Calculated properties

- cubic ZrPdAuIn (#216), (111) biaxial strain, ε = +2%: r2SCAN lattice constant a 6.733 Å, density 11.10 g/cm³, mean distance to the nearest neighbour 2.837 Å, shortest distance from Zr to its first shell of neighbours 2.839 Å, longest distance from Zr to its first shell of neighbours 2.940 Å, strain normal to the (111) plane -1.573 %
- hexagonal MnFeGe (#194): OFR2 net moment 0.90 μB/atom
- rhombohedral Ca2NiPdO6 (#148), R-3 ordering, 0% unlike pairs: PET-MAD-S 1.6 (machine-learned potential) volume 11.9 Å³/atom
- PdHg6 (R-3m): PET-OMat-S (machine-learned potential) shear modulus (Hill average) 1.91 GPa, Young's modulus (Hill average) 5.42 GPa, elastic constant C11 11.71 GPa, elastic constant C12 8.40 GPa, elastic constant C13 8.65 GPa, elastic constant C33 30.31 GPa
- monoclinic Mn3Fe2IrSi6 (#12): HSE12s density of states within about 0.4 eV of the Fermi level 0.250 states/eV per atom
- tetragonal Pt3Ni3PdSi2 (#119), at 6 GPa: PBEsol reflectance at 589 nm 63.98 %, refractive index at 589 nm 2.622, extinction coefficient at 589 nm 3.999, refractive index at 193 nm 1.334, extinction coefficient at 193 nm 1.687
- Nb9AsO25 (P4/n), -3% uniaxial strain along [110]: PBEsol (remark: doubtful) mean electron mass 0.91 m_e
- monoclinic SiGe5O12 (#8), at 1.5 GPa: PBEsol calculated band gap 3.48 eV
- orthorhombic WP: MS1 energy of formation -0.28 eV/atom
- triclinic C8H6Br4 (#2), at 4 GPa: LDA calculated band gap 2.65 eV
- trigonal TaW2CN2 (#156): r2SCAN density of states within about 0.2 eV of the Fermi level 0.322 states/eV per atom
- VSn2S5Se (P3m1): r2SCAN+SOC density of states within about 0.2 eV of the Fermi level 0.198 states/eV per atom, largest spin moment on one atom 1.390 μB, largest orbital moment on one atom, in size 0.028 μB
- rhombohedral In4PSb3 (#160): r2SCAN density of states within about 0.2 eV of the Fermi level 0.038 states/eV per atom
- orthorhombic AgAu2Al3In (#38): PBEsol volume 17.6 Å³/atom
- rhombohedral TiZrCN (#160): PBEsol+DMFT largest lasting moment of a d shell in the paramagnet 0.043 μB, largest instantaneous moment of a d shell 1.472 μB, mass enhancement of the quasiparticles 1.080
- Nb2S3Te, 2D slab, uniaxial Δa/a0 = +1.6% at fixed transverse dimensions, with a the shortest lattice vector: r2SCAN+rVV10 (remark: doubtful) work function 5.97 eV